Simulation summary

V₄TiTlS₈ (C2/m, monoclinic)
functional: r2SCAN meta-GGA
net spin moment: 0.00 μB per atom

CoRb₂CsCl₅ (I4/mcm, tetragonal)
functional: r²SCAN+U+rVV10
net spin moment: 0.00 μB per atom

NiPbCs₂Br₆ (Fm3̄m, cubic)
functional: r²SCAN+U+rVV10
net spin moment: 0.00 μB per atom

Mn₄ScSi₂ (Cmmm, orthorhombic)
functional: r2SCAN meta-GGA
net spin moment: 0.00 μB per atom

Co₅LaSi₃ (Cmcm, orthorhombic)
functional: r2SCAN meta-GGA
net spin moment: 0.00 μB per atom

Rb2LiUTe4 (P2/m)
functional: r²SCAN+rVV10
net spin moment: 0.00 μB per atom

WU₃Rb₂O₁₂ (C2/m, monoclinic)
functional: r²SCAN+U
net spin moment: 0.00 μB per atom

Cu₃Zr₃Hf₂ (Immm, orthorhombic)
functional: r2SCAN meta-GGA
net spin moment: 0.22 μB per atom

Pt₅Ni₆Mn (Cmmm, orthorhombic)
functional: r2SCAN meta-GGA
net spin moment: 0.89 μB per atom

UCdTl₂S₄ (P2/m, monoclinic)
functional: r²SCAN+rVV10
net spin moment: 0.25 μB per atom

PuFe₂CsCl₈ (C2, monoclinic)
functional: r²SCAN+U+rVV10
net spin moment: 0.25 μB per atom

Tl₅Ba₆ (Immm, orthorhombic)
functional: r2SCAN meta-GGA
net spin moment: 0.10 μB per atom

Cs2IrOCl5 (Cmcm)
functional: r²SCAN+rVV10
net spin moment: 0.00 μB per atom

Fe₅P₆O₂₂ (P2₁, monoclinic)
functional: r²SCAN+U
net spin moment: 0.12 μB per atom

Y8Ge5Bi (I-4)
functional: r2SCAN meta-GGA
net spin moment: 0.06 μB per atom

Ni8N (Fm-3m)
functional: r2SCAN meta-GGA
net spin moment: 0.39 μB per atom

CrCo₂Si (Fm3̄m, cubic)
functional: r2SCAN meta-GGA
net spin moment: 1.00 μB per atom

PtPdMn₂ (I4/mmm, tetragonal)
functional: r2SCAN meta-GGA
net spin moment: 0.00 μB per atom

Rh₄NiLa₂Ge₃ (P4̄m2, tetragonal)
functional: r2SCAN meta-GGA
net spin moment: 0.00 μB per atom

MoCu₃La₄O₁₂ (P2₁/m, monoclinic)
functional: r²SCAN+U
net spin moment: 0.00 μB per atom

Co₂AgF₆ (P1̄, triclinic)
functional: r²SCAN+U
net spin moment: 0.00 μB per atom

GaMoRu₂ (Fm3̄m, cubic)
functional: r2SCAN meta-GGA
net spin moment: 0.00 μB per atom

Pt₉MnHf₂ (P4/mmm, tetragonal)
functional: r2SCAN meta-GGA
net spin moment: 0.00 μB per atom

MgAgF₄ (P2₁/c, monoclinic)
functional: r2SCAN meta-GGA
net spin moment: 0.00 μB per atom